compound & case & method & remark & result \\
\hline
isolated neutral Tc–Hf diatomic system & lowest-energy state found, with respect to the isolated atoms & scalar-relativistic LDA & not checked against measurements; lacks spin-orbit coupling, which matters here & E_int at R = 1.1 Å 118.6 eV; E_int at R = 1.2 Å 68.38 eV; E_int at R = 1.3 Å 37.70 eV; E_int at R = 1.4 Å 18.87 eV; E_int at R = 1.5 Å 7.450 eV; E_int at R = 1.6 Å 0.745 eV \\
an isolated pair of neutral F and Na atoms & lowest electronic state found, relative to the separate atoms & scalar-relativistic MP2 & not checked against measurements; less sure, as one determinant describes the pair poorly & E_int at R = 0.125 Å 5308.7 eV \\
isolated neutral B–Cs diatomic system & lowest-energy state found, with respect to the isolated atoms & scalar-relativistic CCSD(T) & not checked against measurements & E_int at R = 0.6 Å 366.3 eV; E_int at R = 0.7 Å 226.4 eV; E_int at R = 0.8 Å 148.3 eV; E_int at R = 0.9 Å 100.4 eV; E_int at R = 1 Å 68.45 eV; E_int at R = 1.1 Å 46.21 eV \\
free pair of neutral arsenic atoms & lowest-energy state found, with respect to the isolated atoms & scalar-relativistic ωB97M-V & not checked against measurements & E_int at R = 2 Å -3.531 eV \\
isolated neutral Ag–I diatomic system & lowest-energy state found, with respect to the isolated atoms & scalar-relativistic PBE0 & not checked against measurements & E_int at R = 2.4 Å -2.491 eV \\
isolated neutral La–Pt diatomic system & lowest-energy state found, with respect to the isolated atoms & scalar-relativistic r²SCAN & not checked against measurements; r2SCAN's free La atom has a configuration that isn't the lowest in ωB97M-V; lacks spin-orbit coupling, which matters here & E_int at R = 1.2 Å 123.4 eV; E_int at R = 1.3 Å 75.16 eV; E_int at R = 1.4 Å 44.85 eV; E_int at R = 1.5 Å 25.60 eV; E_int at R = 1.6 Å 13.34 eV; E_int at R = 1.8 Å 0.388 eV \\
an isolated pair of neutral Zn and Hf atoms & lowest electronic state found, relative to the separate atoms & scalar-relativistic Hartree-Fock & not checked against measurements; lacks spin-orbit coupling, which matters here & E_int at R = 1 Å 157.5 eV; E_int at R = 1.1 Å 100.5 eV; E_int at R = 1.2 Å 65.36 eV; E_int at R = 1.3 Å 43.32 eV; E_int at R = 1.4 Å 29.38 eV; E_int at R = 1.5 Å 20.39 eV \\
an isolated pair of neutral Ge and Pt atoms & lowest electronic state found, relative to the separate atoms & scalar-relativistic PBE0 & not checked against measurements; lacks spin-orbit coupling, which matters here & E_int at R = 1 Å 194.4 eV; E_int at R = 1.1 Å 121.2 eV; E_int at R = 1.2 Å 74.38 eV; E_int at R = 1.3 Å 44.50 eV; E_int at R = 1.4 Å 25.60 eV; E_int at R = 1.5 Å 13.61 eV \\
isolated neutral N–Cl diatomic system & lowest-energy state found, with respect to the isolated atoms & scalar-relativistic MP2 & not checked against measurements & E_int at R = 0.1 Å 8947.7 eV; E_int at R = 0.125 Å 6292.2 eV; E_int at R = 0.15 Å 4660.6 eV; E_int at R = 0.2 Å 2804.3 eV; E_int at R = 0.25 Å 1793.4 eV; E_int at R = 0.3 Å 1191.3 eV \\
isolated neutral Fe–Pb diatomic system & lowest-energy state found, with respect to the isolated atoms & scalar-relativistic Hartree-Fock & not checked against measurements & E_int at R = 0.35 Å 7649.4 eV; E_int at R = 0.4 Å 5223.0 eV; E_int at R = 0.45 Å 3695.8 eV; E_int at R = 0.5 Å 2678.9 eV; E_int at R = 0.6 Å 1442.6 eV; E_int at R = 0.7 Å 809.2 eV \\
an isolated pair of neutral Sb and Re atoms & lowest electronic state found, relative to the separate atoms & scalar-relativistic ωB97M-V & not checked against measurements & E_int at R = 0.4 Å 8341.5 eV; E_int at R = 0.45 Å 5771.9 eV; E_int at R = 0.5 Å 4125.6 eV; E_int at R = 0.6 Å 2260.8 eV; E_int at R = 0.7 Å 1295.1 eV; E_int at R = 0.8 Å 763.6 eV \\
isolated neutral Sb–Ir diatomic system & lowest-energy state found, with respect to the isolated atoms & scalar-relativistic LDA & not checked against measurements; lacks spin-orbit coupling, which matters here & E_int at R = 1.8 Å 1.798 eV; E_int at R = 2 Å -3.536 eV; E_int at R = 2.2 Å -5.033 eV \\